BiCaIn<sub>2</sub> in P4/mmm, No. 123, neutral vacant calcium site, 32-atom supercell by r²SCAN => average outward relaxation of the first-neighbor shell around the defect -0.125 Å, largest displacement of a host atom 0.149 Å